Simulation summary

decomposition of surface-bound HCOO to surface-bound CO$_{2}$ and hydrogen adatom on Ru(10-11) | rev-vdW-DF2 | C–H distance in the transition state, breaking bond 1.48 Å | TS imaginary mode frequency with a frozen slab (absolute value) 653 cm^-1 | q$_{ads}$(TS), net Bader charge -0.95 e | ZPVE correction to the forward barrier height -0.18 eV
dissociation of adsorbed CH$_{3}$CH$_{2}$CH$_{2}$C into adsorbed CH$_{3}$CH$_{2}$CHC and an adsorbed H atom on Al-terminated γ-TiAl(110) | rev-vdW-DF2 | C–H distance in the transition state, breaking bond 1.55 Å | TS imaginary mode frequency with a frozen slab (absolute value) 994 cm^-1 | q$_{ads}$(TS), net Bader charge -2.09 e | ZPVE correction to the forward barrier height -0.16 eV
reaction Ni(acac)2* → Ni(CH3C(O)CHC(CH2)O)(acac)* + H* on Ni/Si-terminated NiSi(111) precovered with 2.6 Si per nm², 1.54 nm² cell, acac: acetylacetonate | rev-vdW-DF2 | C–H distance in the transition state, breaking bond 1.49 Å | TS imaginary mode frequency with a frozen slab (absolute value) 1146 cm^-1 | q$_{ads}$(TS), net Bader charge -2.21 e | ZPVE correction to the forward barrier height -0.14 eV
reaction Mo(Cp)* + O* → Mo(cyclo[CCHCHCHCH])* + OH* on Mo(110) | rev-vdW-DF2 (remark: the barrier may be far too high, as the path may not begin at the reactant's lowest pose) | C–H distance in the transition state, breaking bond 1.49 Å | H-O separation at the saddle point for the nascent bond 1.22 Å | TS imaginary mode frequency with a frozen slab (absolute value) 1368 cm^-1 | q$_{ads}$(TS), net Bader charge -1.55 e | ZPVE correction to the forward barrier height -0.10 eV
CH$_{3}$CH(CH$_{2}$)CH$_{3}$* → CH$_{3}$CH(CH)CH$_{3}$* + H* on Al/Ni-terminated NiAl(110) | rev-vdW-DF2 | C–H distance in the transition state, breaking bond 1.82 Å | TS imaginary mode frequency with a frozen slab (absolute value) 677 cm^-1 | q$_{ads}$(TS), net Bader charge -0.90 e | ZPVE correction to the forward barrier height -0.14 eV
CH$_{2}$(a) → CH(a) + H(a) on the Si-terminated (110) face of Mo$_{3}$Si | rev-vdW-DF2 | C–H distance in the transition state, breaking bond 1.82 Å | TS imaginary mode frequency with a frozen slab (absolute value) 540 cm^-1 | q$_{ads}$(TS), net Bader charge -1.31 e | ZPVE correction to the forward barrier height -0.14 eV
decomposition of surface-bound CH$_{3}$NHCH to surface-bound CH$_{3}$NHC and hydrogen adatom on Co(0001) | rev-vdW-DF2 | C–H distance in the transition state, breaking bond 1.44 Å | TS imaginary mode frequency with a frozen slab (absolute value) 522 cm^-1 | q$_{ads}$(TS), net Bader charge -0.26 e | ZPVE correction to the forward barrier height -0.12 eV
CH$_{3}$N(CH$_{3}$)CH$_{2}$CH$_{2}$NCH$_{3}$(a) → CH$_{3}$N(CH$_{3}$)CH$_{2}$CHNCH$_{3}$(a) + H(a) on the Si-terminated (111) face of CoSi$_{2}$ | rev-vdW-DF2 | C–H distance in the transition state, breaking bond 1.59 Å | TS imaginary mode frequency with a frozen slab (absolute value) 611 cm^-1 | q$_{ads}$(TS), net Bader charge -1.02 e | ZPVE correction to the forward barrier height -0.20 eV
HN(CH$_{3}$)$_{2}$* → CH$_{3}$NHCH$_{2}$* + H* on Al/Co-terminated CoAl(110) | rev-vdW-DF2 | C–H distance in the transition state, breaking bond 1.51 Å | TS imaginary mode frequency with a frozen slab (absolute value) 847 cm^-1 | q$_{ads}$(TS), net Bader charge -0.18 e | ZPVE correction to the forward barrier height -0.16 eV
reaction Cu(dmap)2* → Cu(CH3N(CH3)CH2C(CH3)O)(dmap)* + H* on Al-terminated θ-CuAl2(001) precovered with 5.5 CH3 per nm², 1.83 nm² cell, dmap: 1-dimethylamino-2-propoxide | rev-vdW-DF2 (remark: the surface itself rearranges; the layer rearranges into a higher form than its reference, and a lower one may exist) | C–H distance in the transition state, breaking bond 2.20 Å | TS imaginary mode frequency with a frozen slab (absolute value) 300 cm^-1 | q$_{ads}$(TS), net Bader charge -2.80 e | ZPVE correction to the forward barrier height -0.23 eV
bond scission in CH$_{2}$NH* yielding CHNH* + H* on Si-terminated TiSi(210) (axes chosen so that b < c < a) | rev-vdW-DF2 | C–H distance in the transition state, breaking bond 1.60 Å | TS imaginary mode frequency with a frozen slab (absolute value) 938 cm^-1 | q$_{ads}$(TS), net Bader charge -1.39 e | ZPVE correction to the forward barrier height -0.14 eV
reaction CHC* + O* → C2* + OH* on the Ni(111) surface | rev-vdW-DF2 | C–H distance in the transition state, breaking bond 1.45 Å | H-O separation at the saddle point for the nascent bond 1.21 Å | TS imaginary mode frequency with a frozen slab (absolute value) 1504 cm^-1 | q$_{ads}$(TS), net Bader charge -1.42 e | ZPVE correction to the forward barrier height -0.15 eV
the reaction CH3CHCH2* → CH2CHCH2* + H* on Rh(211) | rev-vdW-DF2 | C–H distance in the transition state, breaking bond 1.38 Å | TS imaginary mode frequency with a frozen slab (absolute value) 503 cm^-1 | q$_{ads}$(TS), net Bader charge -0.04 e | ZPVE correction to the forward barrier height -0.11 eV
CH$_{3}$CH$_{2}$CH$_{2}$* → CH$_{3}$CH$_{2}$CH* + H* on the Si/Ti-terminated C54-TiSi$_{2}$(131) surface (lattice parameters a < b < c) | rev-vdW-DF2 | C–H distance in the transition state, breaking bond 1.94 Å | TS imaginary mode frequency with a frozen slab (absolute value) 309 cm^-1 | q$_{ads}$(TS), net Bader charge -1.45 e | ZPVE correction to the forward barrier height -0.16 eV
CH$_{2}$C(C)CH$_{2}$(a) → CH$_{2}$C(C)CH(a) + H(a) on the Al-terminated (100) face of RuAl | rev-vdW-DF2 | C–H distance in the transition state, breaking bond 1.60 Å | TS imaginary mode frequency with a frozen slab (absolute value) 960 cm^-1 | q$_{ads}$(TS), net Bader charge -2.97 e | ZPVE correction to the forward barrier height -0.19 eV
CH$_{2}$CHC* → CHCHC* + H* on Co/Si-terminated CoSi(100) | rev-vdW-DF2 (remark: the saddle is mainly another motion than the bond's breaking) | C–H distance in the transition state, breaking bond 2.00 Å | TS imaginary mode frequency with a frozen slab (absolute value) 251 cm^-1 | q$_{ads}$(TS), net Bader charge -1.88 e | ZPVE correction to the forward barrier height -0.16 eV